Ga2TeS (space group Cm), neutral Ga-on-S antisite (site 3 of 3), 36-atom cell, from the pure elements by rMS-RPBEl (remark: doubtful: it includes the strain energy of another functional's geometry) -> E_f 2.90 eV
Mg3La2Zn3 (space group R3m), neutral Zn vacancy (site 1 of 3), 32-atom cell, from the pure elements by DFT (PBEsol) -> E_f 0.75 eV
Zr4Au3In (space group P4/mmm), neutral indium antisite on the zirconium site (InZr), vs. pure elements, 32 atoms/cell by DFT (PBEsol) -> E_f 0.49 eV
Sb6S2Se4Te3 (space group P1), neutral antimony antisite on the selenium site (SbSe) (site 1 of 4), vs. pure elements, 30 atoms/cell by r²SCAN+rVV10 (remark: doubtful: it includes the strain energy of another functional's geometry) -> E_f 0.80 eV